{"formula": "chlorinated m-HfO2(-111) (2.3 terminal Cl/nm², 6.9 bridging Cl/nm²)", "case": "reaction Cl* + MoF6 → F* + MoF5Cl, simulation cell cross-section 1.31 nm²", "xc": "rev-vdW-DF2//r2SCAN+rVV10", "remark": "not checked against measurements; includes the strain of a crowded layer", "ΔE_rxn (separated reactants → adsorbed products) [eV]": -0.32, "reaction energy including product desorption, relative to the separated reactants [eV]": -0.02, "gaseous product desorption energy [eV]": 0.30}